First-principles data

crystal  space group  system  functional  result
cubic AlInO₃  Pm3̄m, #221  P = 6 GPa  DFT-LDA  theoretical band gap 0.00 eV
tetragonal AgCuIn₂Pt₄  P4/mmm, #123  -  DFT-LDA  formation energy from the elements -0.35 eV atom⁻¹